Calculated properties

Crystal & Symmetry & Method & Formation energy [eV per atom] & observed \\
\hline
B-Ta$_{2}$O$_{5}$ & C2/c, no. 15 & BLYP & -3.1 & Ta2O5 (phase not stated): formation enthalpy -2100 kJ/mol, or -3.1 eV/atom (298 K) \\